According to LAK on r2SCAN geometries, Pb-substituted InGaZnO4 (R3m, 11.1% of the Ga sublattice, 1.4×10²¹ cm⁻³) (crystal with Ga and Zn in separate layers, periodic array of neutral dopants, at the undoped r2SCAN lattice, no spin-orbit coupling) (remark: not checked against measurements; a negative gap means that bands overlap; its carriers are neither clearly free nor bound) has a computed gap between the doped cell's filled and empty bands (at the sampled k-points) of -0.035 eV.
At the PBEsol ΔSCF on r2SCAN+rVV10 geometries level, a C atom (bonded to 2 H, N and C; one of 4 alike) of intact adsorbed Hf(NEtMe)4 on (2×1)-reconstructed Si(100) surface with one Si–OH and one Si–H per dimer, all Si–OH on the same side of the row (coverage 0.42 per nm²) (remark: its lab check passed, but had no case like this; the surface is metastable, as it has a lower form; at best metastable, as a reacted form is lower) shows a core-level C 1s binding energy (from the vacuum level of the adsorbate-free surface, calibrated to one measured line) of 290.08 eV.
According to DD-RSH-CAM, Bi on Al's site in Ga7AlAs8 in F-43m (an ordered alloy) has a zero phonon line (hole capture at charge 0) of 0.94 eV, a relaxation energy (hole capture at charge 0) of 0.17 eV, a mean phonon energy (hole capture at charge 0) of 22 meV, a lower bound on the Huang Rhys factor (hole capture at charge 0) of 7.6, a classical barrier to nonradiative capture (hole capture at charge 0) of 0.92 eV and an emission peak if radiative (hole capture at charge 0) of 0.78 eV.
At the DFT (PBEsol) level, the band of the bend of OH bonded to Si (mixed with the motion of the slab's own bonds; the 3rd highest in wavenumber of 3 such; one mode per cell) at the reacting site before the step O-H* + SiMe2(NMe2)2 → O-SiMe(NMe2)2* + CH4 on amorphous SiO2 with 4.1 OH/nm² (1.5 nm² cell) (remark: not checked against measurements; one small patch, and a learned potential made the glass; less sure, as it couples to atoms that were held) shows an infrared intensity (per cell, field normal to the surface) of 14 km/mol.
According to hybrid DFT (HSE06), Au on Hf's site in HfZrO4 in Pc (polar orthorhombic phase, Hf and Zr in alternate (001) planes, charge -2, spin 1/2, about C1 symmetry, nucleus: Zr with 7 O at 2.05 to 2.23 Å, 3.44 Å from the atom with the most spin) has a net spin on the atom (in its Voronoi cell) of -0.001 electrons.
According to ωB97M-V/C-PCM//B3LYP-D4, Si–O bond cleavage in SiF3-OHf(OH)3 (hafnium silicate cluster model) by OH⁻ in aqueous solution (3 further explicit waters, etchant at 1 mol/L, associative path) (remark: this method missed its lab check; includes the metal's uptake of water; the metal may hold too few waters; forms with a further bridge, which can be much lower, were left out) has a Gibbs energy of the reactant complex relative to the separated reactants (25 °C) of -127.9 kJ/mol, a Gibbs energy of the first transition state relative to the separated reactants (Si-O forms and H transfer, 25 °C) of -109.3 kJ/mol, a Gibbs energy of the first intermediate relative to the separated reactants (adduct, 25 °C) of -138.2 kJ/mol, a Gibbs energy of the second transition state relative to the separated reactants (2 H transfers, 25 °C) of -92.2 kJ/mol, a Gibbs energy of the second intermediate relative to the separated reactants (adduct, 25 °C) of -118.7 kJ/mol and a Gibbs energy of the third transition state relative to the separated reactants (Si-O forms and H transfer, 25 °C) of -99.8 kJ/mol.
According to PBEsol on HSE06 geometries, an O vacancy (charge +2; 3.7 Å into the amorphous HfO2 from the interface; nearest its centre are O at 1.3 Å, Hf at 2.0 Å and O at 2.1 Å) in a stack of amorphous HfO2 on amorphous InGaZnO4 (remark: atoms' shifts narrowly missed their lab check; one small model of the interface; includes a wider rearrangement of the stack) has an initial-state O 1s binding-energy shift caused by the defect (one atom 2.4 Å from the defect's centre, the higher in value of 2 sorts there) of 0.55 eV, an initial-state Hf 4f binding-energy shift caused by the defect (one atom 2.4 Å from the defect's centre) of -0.08 eV, an initial-state Hf 4f binding-energy shift caused by the defect (one atom 2.5 Å from the defect's centre) of 0.21 eV, an initial-state O 1s binding-energy shift caused by the defect (one atom 2.8 Å from the defect's centre) of 0.37 eV, an initial-state O 1s binding-energy shift caused by the defect (one atom 3.0 Å from the defect's centre) of 0.07 eV and an initial-state O 1s binding-energy shift caused by the defect (mean over 2 atoms 3.2 Å from the defect's centre) of 0.18 eV.
According to ωB97M-V without VV10//ωB97X-D3(BJ), gaseous Mo(NCMe)2 (name: bis(acetonitrile)molybdenum) has a dipole moment of 2.91 D.
At the LC-ωPBE-D3(BJ)/SMD//B3LYP-D4 level, the aqueous cleavage of the Si-O bond of SiF-O at a corner of the cube Si8O12, whose other corners bear H (a cluster model of SiO2) by H3PO4 (3 further explicit waters, etchant at 1 mol/L, associative path) (remark: this method missed its lab check) shows a Gibbs energy of the intermediate relative to the separated reactants (adduct, 25 °C) of 49.8 kJ/mol and a Gibbs energy of the second transition state relative to the separated reactants (Si-O breaks and 2 H transfers, 25 °C) of 68.7 kJ/mol.
According to DFT (r2SCAN), interstitial O in amorphous In-Ga oxide (In:Ga = 1:2) (remark: a learned potential made the glass; not checked against measurements; it may sooner change its charge at some sites; a lower hop is often missed) has a standard deviation over sites of the lowest single-hop barrier (charge -2, the spare oxide ion moves on) of 0.29 eV.
At the RPBE//rev-vdW-DF2 level, the TaF* → Ta* + F* elementary step on the (10-12) facet of TaSi2 (Si termination, 2.6 SiCl/nm² precoverage) (1.53 nm² cell) (remark: this method puts whole depositions too far uphill) shows a reaction energy (each species adsorbed separately) of 1.42 eV.
At the G0W0@ωB97X-D3(BJ)//ωB97X-D3(BJ) level, gaseous SiOFBr (name: bromofluorooxosilicon) (remark: not checked against measurements) shows a binding energy of occupied level 9 (counted from the highest, with levels of like energy grouped) of 26.0 eV, a binding energy of occupied level 10 (counted from the highest, with levels of like energy grouped) of 29.3 eV and a binding energy of occupied level 11 (counted from the highest, with levels of like energy grouped) of 38.8 eV.
At the PBEsol on HSE06 geometries level, the Y_Al–H_i pair in α-Al2O3 in R-3c (charge 0, spin 1/2, about C1 symmetry, nucleus: O with 3 Al at 1.87 to 1.94 Å, 1 H at 2.03 Å and 1 Y at 2.29 Å, 2.03 Å from the atom with the most spin) (remark: this charge is never the stable one) shows an isotropic ¹⁷O hyperfine coupling a of -44.5 MHz, an axial ¹⁷O hyperfine coupling b (A∥ = a + 2b) of -12.1 MHz, a quadrupole coupling eQVzz/h of ¹⁷O of 2.68 MHz and a net spin on the atom (in its Voronoi cell) of 0.070 electrons.
At the LC-ωPBE-D3(BJ)/SMD//B3LYP-D4 level, Si–Ge oxidation by H2O2(aq) in SiGe modeled as the SiH2(GeH3)-GeH3 cluster (4 further explicit waters, etchant at 1 mol/L, one-step oxidation) (remark: this method missed its lab check; ωB97M-V's barriers for Ge and SiGe are far above those from measured etch rates) shows a Gibbs energy barrier at 25 °C (largest rise from the reactants or any minimum reached first) of 147.1 kJ/mol and a log10 of the Eyring rate per bond in s⁻¹ (25 °C, 1 mol/L of etchant) of -13.0.
At the transition-state theory on PBEsol with r2SCAN+rVV10's prefactor level, isolated Al(ads) at step B (triangular microfacet) of Re(0001) (remark: the same calculation in r2SCAN+rVV10 missed its lab check on barriers) shows a rate per path of hopping along the step's foot (25 °C) of 5.3e+06 s⁻¹, a rate per path of hopping along the step's foot (100 °C) of 7.9e+07 s⁻¹, a rate per path of hopping along the step's foot (250 °C) of 1.7e+09 s⁻¹ and a rate per path of hopping along the step's foot (400 °C) of 9.6e+09 s⁻¹.
At the HSE06 on r2SCAN+rVV10 geometries level, Zn/W co-doped rocksalt AlN with 12.5% Zn and 4.17% W on the cation sites (stress-free, one quasi-random Al40Zn6W2N48 cell) (remark: this method missed its lab check) shows a computed band gap (counting any defect levels) of 2.00 eV.
At the r2SCAN on r2SCAN+rVV10 geometries level, reacted NF3 (split into FN (on Ge and Si), F (on Si) and F (on Ge)) on Si0.5Ge0.5(100)-(2×1):Cl with one Cl per dimer atom (coverage 0.82 per nm²) (remark: one random arrangement of the alloy; other products may be lower) shows a shift of the vacuum level by the adsorbate (relative to the adsorbate-free surface) of 0.12 eV.
At the PBE0-D3(BJ)/SMD//B3LYP-D4 with no outer waters level, the reaction of [Mo(OH)4(H2O)2] with C3H4O4 in water to give [MoO(C3H2O4)(H2O)3] and 2 H2O (ligand, in any protonation state: malonate) (remark: not checked against measurements, and ωB97M-V/SMD's mean absolute error on binding constants is 9.3 log units) shows a log10 of the equilibrium constant at 25 °C of 8.4.
At the r2SCAN ΔSCF on r2SCAN+rVV10 geometries level, a C atom (bonded to H, 2 C and Hf; one of 5 alike) of intact adsorbed HfCp2Cl2 on bare Ru(0001) (coverage 0.99 per nm²) (remark: its lab check passed, but had no case like this; partly dissociated, with a bond stretched by over 18%) shows a core-level C 1s binding energy (from the Fermi level, calibrated to one measured line) of 284.45 eV.
According to B3LYP-D4/C-PCM, the second transition state in the aqueous cleavage of the Si-N bond of Si(NH2)2(OH)-NHSiH3 (a cluster model of silicon nitride) by H3PO4 (no further explicit waters, etchant at 1 mol/L, associative path; at this point: H transfer) (remark: the vibrations don't confirm a saddle) has a Si-N distance (bond to the leaving group) of 1.734 Å and a magnitude of the imaginary frequency of 19 cm-1.
At the HSE06//r2SCAN+rVV10 level, the initially bare amorphous HfO2 surface at an adsorbed HBr coverage of 5.0 nm⁻² (1.20 nm² cell) (remark: a rebuilt layer, which a real surface needn't reach; one patch of a glass that a learned potential made) shows a shift of the vacuum level from the unmodified surface (against the potential deep in the slab) of 0.36 eV.
According to DFT (r2SCAN), an extra Zn atom in amorphous GeO2 (charge +1, Fermi level at mid-gap, mean over cells' lowest sites) (remark: not checked against measurements; a learned potential made the glass; charge or spin leaves the guest in some cells) has a solution energy (against bulk Zn) of 0.03 eV and a solution energy (against a free Zn atom) of -1.44 eV.
According to DD-RSH-CAM, the point defect O_Sb in Al2SbAs in P-4m2 (an ordered alloy) has a distance from the O atom to its nearest neighbour, Al (charge +1) of 1.73 Å, a displacement of the O atom from the lattice site (charge +1) of 0.99 Å, a distance from the O atom to its nearest neighbour, Al (charge -1) of 1.72 Å and a displacement of the O atom from the lattice site (charge -1) of 1.23 Å.
At the r2SCAN on HSE06 geometries level, the Hf_Al–Mg_Al pair in wurtzite AlN (charge +1, spin 1/2, about Cs symmetry, nucleus: N with 4 Al at 1.89 to 1.90 Å, 2.89 Å from the atom with the most spin) shows a quadrupole coupling eQVzz/h of ¹⁴N of 0.45 MHz and a net spin on the atom (in its Voronoi cell) of 0.068 electrons.
At the DFT (PBEsol) level, the band of the symmetric C-H stretch of CH3 bonded to Si (3 modes per cell) at the reacting site after the step O-H* + SiMe3(NMe2) → O-SiMe3* + HNMe2 on (111)-oriented bixbyite Y2O3 with a hydroxylated surface (bridging OH: 3.1 nm⁻²) (1.9 nm² cell) (remark: not checked against measurements; the product may have lower forms; rough, from few k-points) shows an infrared intensity (per cell, summed over both in-plane directions) of 30 km/mol.
According to r2SCAN with a full core hole, an O atom (neighbours Ga at 1.88 Å (which has 4 O), Ga at 1.92 Å (4 O), Ga at 1.98 Å (4 O); 1.92 Å from the defect) at an O vacancy (charge +2; the missing O was bonded to 2 Ga and 2 Zn; nearest metals Ga at 1.8 Å, Ga at 2.4 Å, Zn at 2.5 Å, Zn at 2.8 Å and Zn at 2.8 Å) in a-GaZnO (Ga:Zn = 1:1) (remark: such values missed their lab check; a learned potential made the glass; includes a lasting rearrangement of the glass) has a shift of the onset of the O K-edge absorption (relative to the same atom without the defect) of 0.11 eV and a shift of the centroid of the O K-edge absorption (relative to the same atom without the defect) of -0.23 eV.
At the DFT (r2SCAN) level, an O atom (bonded to 3 In and 1 Ga; 3.88 Å from the defect) at interstitial H (charge -1; as H on metal; nearest metals Zn at 1.6 Å, In at 2.0 Å, Zn at 2.4 Å, Zn at 2.6 Å and Zn at 3.2 Å) in amorphous phase of In-Ga-Zn-O with 5:1:6 cation stoichiometry (remark: such values missed their lab check; a learned potential made the glass; usually not the lowest form at this charge; includes a lasting rearrangement of the glass) shows a quadrupole coupling C_Q of ¹⁷O of 1.97 MHz and a field-gradient asymmetry η of 0.88.
According to ωB97M-V/C-PCM//B3LYP-D4, the reaction H3PO4 + Sn(OH)3(OSnF(OH)2) ⟶ SnF(OH)2(OP(O)(OH)2) + Sn(OH)4 (aqueous) (undissociated molecules at 1 mol/L in pure water, no explicit solvent) (remark: checked against only a few measurements) has a Gibbs energy of reaction at 25 °C of -3.3 kJ/mol.
At the rev-vdW-DF2//r2SCAN+rVV10 level, the removal of one surface atom as GaH(g) on GaAs(110) surface carrying 4.4 adsorbed hydrogen atoms per nm², with no adsorbates beforehand (1.35 nm² cell) (remark: not checked against measurements; an upper bound) shows a removal energy (at the easiest site found, with any ligands taken from the surface) of 3.58 eV.
At the DFT (PBEsol) level, the band of the symmetric Co-Cl stretch of Cl bonded to three Co (mixed with the motion of the slab's own bonds; one mode per cell) at the reacting site after the step MoOCl4 → MoOCl3* + Cl* on bare Co(0001) (0.8 nm² cell) (remark: not checked against measurements; the product may have lower forms) shows an infrared intensity (per cell, field normal to the surface) of 1.8 km/mol.
According to RPBE-D3//r2SCAN+rVV10, BF3 adsorbed on single-layer WS2 without a substrate (coverage 0.72 per nm², intact) (remark: not checked against measurements) has an adsorption energy (negative if bound) of -0.20 eV.
At the PBEsol ΔSCF on r2SCAN+rVV10 geometries level, a surface W atom (bonded to H, O and 10 W, and to S of the adsorbate; 1.1 Å below the adsorbate-free surface's top heavy atom) beside the adsorbed product of the step H2S → SH* + H* (H2S dissociates at a bond to H) on W(110), with half a layer of O in threefold hollows (2×1) (coverage 0.88 per nm²) (remark: its lab check passed, but had no case like this; the product may have lower forms) shows a core-level W 4f7/2 binding energy (from the Fermi level, calibrated to one measured line) of 31.67 eV and a core-level W 4f7/2 binding-energy shift (relative to the substrate's own line) of 0.28 eV.